Calculated properties

1. ZrTiGeSi3 (space group C2), +1% biaxial strain in the (001) plane: SevenNet-0 (machine-learned potential) elastic strain energy 2.468 meV per atom, average in-plane stress (tensile positive) 2.438 GPa
2. InGa₂Al₂N₅ (space group Cm, No. 8), +2.4% uniaxial strain along [001], other dimensions held: GGA-PBEsol elastic strain energy 4.995 meV per atom, tension-positive uniaxial stress 5.857 GPa
3. K₂NaAlF₆ (dipotassium sodium hexafluoroaluminate) (space group Fm3̄m, No. 225), +2% biaxial strain in the (110) plane: GGA-PBEsol elastic strain energy 2.324 meV per atom, average in-plane stress (tensile positive) 1.761 GPa
4. calcite-type cadmium carbonate, -1.2% biaxial strain in the (10-10) plane: GGA-PBE elastic strain energy 1.561 meV per atom, average in-plane stress (tensile positive) -1.499 GPa
5. GaAlN2 (space group P3m1), +2% uniaxial strain along [0001], other dimensions held: SevenNet-l3i5+D3(BJ) (machine-learned potential) elastic strain energy 4.902 meV per atom, tension-positive uniaxial stress 7.099 GPa
6. Co₃Al₂GeO₈ (space group Imm2, No. 44), -2.25% uniaxial strain along [100], other dimensions held: rigid-ion Morse (force field) elastic strain energy 4.930 meV per atom, tension-positive uniaxial stress -7.301 GPa
7. InGa₂N₃ (space group P6₃mc, No. 186), +3% uniaxial strain along [11-20]: PET-OMat-S (machine-learned potential) elastic strain energy 7.810 meV per atom, tension-positive uniaxial stress 6.142 GPa
8. W₆Mo (space group R3̄, No. 148), +1.5% biaxial strain in the (0001) plane: GFN1-xTB (tight binding) elastic strain energy 11.16 meV per atom, average in-plane stress (tensile positive) 6.608 GPa
9. tellurium-I, +1% uniaxial strain along [1-100]: MACE-MPA-0+D3(BJ) (machine-learned potential) (remark: doubtful: it relaxed to a cell whose proportions differ from the given one's by over 8%) elastic strain energy 0.195 meV per atom, tension-positive uniaxial stress 0.194 GPa
10. GaPb3 (space group P63/mmc), +1% biaxial strain in the (0001) plane: SCAN (remark: doubtful) elastic strain energy 1.562 meV per atom
11. Cd2HgTe3 (space group I-4m2), -1.6% biaxial strain in the (001) plane: r2SCAN meta-GGA elastic strain energy 2.462 meV per atom, average in-plane stress (tensile positive) -0.659 GPa
12. GeSi₂O₆ (space group C222, No. 21), +1% uniaxial strain along [100], other dimensions held: GGA-PBEsol elastic strain energy 0.859 meV per atom, tension-positive uniaxial stress 1.876 GPa